Simulation summary

formula, symmetry, functional, density [g/cm³], energy above competing phases [meV/atom], cohesive energy [eV/atom], states at Fermi level [per eV per atom]
MnNi12Si12, Pmmm, r2SCAN, 6.02, 61, 5.02, 0.29